Simulation summary

formula  space group  theory  formation energy [eV per atom]
Al₅B₂N₅P₂  R3m  r2SCAN+rVV10  -0.5